Q: What does HSE12s give for orthorhombic NiGe in No. 62 (biaxially strained by -3% in the (001) plane) (remark: without LO-TO splitting)?
A: The highest phonon wavenumber at q = 0 (without LO–TO splitting) is 293 1/cm.

Q: What does PET-MAD-S 1.6 (machine-learned potential) give for SnHg₂SiAs₄ in No. 82 (+2% (001) biaxial strain, out-of-plane dimension fixed) (remark: without LO-TO splitting)?
A: The highest phonon wavenumber at q = 0 (without LO–TO splitting) is 340 1/cm.

Q: What does r2SCAN give for RbBaSb in P4/nmm (remark: without LO-TO splitting)?
A: The highest phonon wavenumber at q = 0 (without LO–TO splitting) is 103 1/cm.

Task: estimate the PBEsol result for FrK3I4 in Cmmm (remark: without LO-TO splitting).
Answer: highest phonon wavenumber at q = 0 (without LO–TO splitting) 116 1/cm

Task: estimate the PBEsol result for MgCd2ZnSe4 in Pm (remark: without LO-TO splitting).
Answer: highest phonon wavenumber at q = 0 (without LO–TO splitting) 275 1/cm

Q: What does HSE06 give for Sn₂Cd₂SSe₃ in No. 156 (remark: without LO-TO splitting)?
A: The highest phonon wavenumber at q = 0 (without LO–TO splitting) is 235 1/cm.

Q: What does PBEsol give for Pt₂PdZrSc₂ in No. 15 (biaxially strained by +1% in the (001) plane) (remark: without LO-TO splitting)?
A: The highest phonon wavenumber at q = 0 (without LO–TO splitting) is 235 1/cm.

Task: estimate the PBEsol result for AuRu₂Y₃ in No. 123 (+1.5% [100] uniaxial strain) (remark: without LO-TO splitting).
Answer: highest phonon wavenumber at q = 0 (without LO–TO splitting) 215 1/cm

Task: estimate the BEEF-vdW result for Mg₃Ir₂ in No. 164 (remark: without LO-TO splitting).
Answer: highest phonon wavenumber at q = 0 (without LO–TO splitting) 325 1/cm

Q: What does PBEsol give for Ga₆PAs₂Sb₃ in No. 156 (remark: without LO-TO splitting)?
A: The highest phonon wavenumber at q = 0 (without LO–TO splitting) is 344 1/cm.

Task: estimate the r2SCAN result for Cd4SeSPo2 in I-4 (remark: without LO-TO splitting).
Answer: highest phonon wavenumber at q = 0 (without LO–TO splitting) 252 1/cm

Q: What does vdW-DF3-opt2 give for VNa₂KO₄ in No. 121 (under 5 GPa) (remark: without LO-TO splitting)?
A: The highest phonon wavenumber at q = 0 (without LO–TO splitting) is 828 1/cm.

Task: estimate the MACE-MPA-0 (machine-learned potential) result for Sn₂Zr₃HfN₂ in No. 156 (remark: without LO-TO splitting).
Answer: highest phonon wavenumber at q = 0 (without LO–TO splitting) 447 1/cm

Q: What does PBEsol give for Sn₂GeSi₉ in No. 156 (+1.2% [0001] uniaxial strain) (remark: without LO-TO splitting)?
A: The highest phonon wavenumber at q = 0 (without LO–TO splitting) is 466 1/cm.

Task: estimate the r2SCAN result for Ba3HfZrTiO9 in P3m1 (+1% biaxial strain in the (0001) plane) (remark: without LO-TO splitting).
Answer: highest phonon wavenumber at q = 0 (without LO–TO splitting) 772 1/cm

Q: What does r2SCAN give for CdLiNaO₂ in No. 156 (biaxially strained by +3% in the (112̄0) plane) (remark: without LO-TO splitting)?
A: The highest phonon wavenumber at q = 0 (without LO–TO splitting) is 495 1/cm.

Q: What does SevenNet-l3i5 (machine-learned potential) give for NiRhCaSi₂ in No. 119 (+2.4% strain along the [110] axis, no transverse cell relaxation) (remark: without LO-TO splitting)?
A: The highest phonon wavenumber at q = 0 (without LO–TO splitting) is 334 1/cm.

Q: What does PBEsol give for Al₄InBAs₆ in No. 156 (remark: without LO-TO splitting)?
A: The highest phonon wavenumber at q = 0 (without LO–TO splitting) is 620 1/cm.

Q: What does r2SCAN give for wurtzite MgSe (remark: without LO-TO splitting)?
A: The highest phonon wavenumber at q = 0 (without LO–TO splitting) is 296 1/cm.

Task: estimate the HSE06 result for Al₂Ga₂P₃Sb in No. 156 (remark: without LO-TO splitting).
Answer: highest phonon wavenumber at q = 0 (without LO–TO splitting) 441 1/cm

Task: estimate the PBEsol result for AlGa₂Sb₂As in No. 44 (remark: without LO-TO splitting).
Answer: highest phonon wavenumber at q = 0 (without LO–TO splitting) 325 1/cm

Task: estimate the MACE-MPA-0 (machine-learned potential) result for PtSrBaCl in No. 11 (remark: without LO-TO splitting).
Answer: highest phonon wavenumber at q = 0 (without LO–TO splitting) 116 1/cm

Q: What does r2SCAN give for Y₆C₂NO₃ in No. 12 (remark: without LO-TO splitting)?
A: The highest phonon wavenumber at q = 0 (without LO–TO splitting) is 562 1/cm.

Q: What does r2SCAN give for Cu₂BaAs₂ in No. 129 (sheared by +2.4% between the [001] and [100] axes) (remark: without LO-TO splitting)?
A: The highest phonon wavenumber at q = 0 (without LO–TO splitting) is 190 1/cm.

Q: What does r2SCAN give for BaPdInGa in R3m (remark: without LO-TO splitting)?
A: The highest phonon wavenumber at q = 0 (without LO–TO splitting) is 168 1/cm.

Q: What does PET-MAD-S 1.6 (machine-learned potential) give for Mg₂RbCsAs₂ in No. 99 (remark: without LO-TO splitting)?
A: The highest phonon wavenumber at q = 0 (without LO–TO splitting) is 282 1/cm.

Task: estimate the PBEsol result for Si2N2O in Cmc21 (-1.5% biaxial strain in the (010) plane) (remark: without LO-TO splitting).
Answer: highest phonon wavenumber at q = 0 (without LO–TO splitting) 1072 1/cm

Task: estimate the r2SCAN result for NbCo2Cu in P4/mmm (on the lattice of NbRh2Cu) (remark: without LO-TO splitting).
Answer: highest phonon wavenumber at q = 0 (without LO–TO splitting) 188 1/cm

Q: What does rVV10 give for As₄Te₃ in No. 166 (under 1.5 GPa) (remark: without LO-TO splitting)?
A: The highest phonon wavenumber at q = 0 (without LO–TO splitting) is 216 1/cm.

Task: estimate the LDA result for AlB2-type YSi₂ (+3.6% strain along the [11̄00] axis, no transverse cell relaxation) (remark: without LO-TO splitting).
Answer: highest phonon wavenumber at q = 0 (without LO–TO splitting) 387 1/cm

Task: estimate the rVV10 result for AuGdSTe in No. 166 (remark: without LO-TO splitting).
Answer: highest phonon wavenumber at q = 0 (without LO–TO splitting) 258 1/cm

Q: What does PBEsol give for LiLuRuH6 in F-43m (remark: without LO-TO splitting)?
A: The highest phonon wavenumber at q = 0 (without LO–TO splitting) is 1900 1/cm.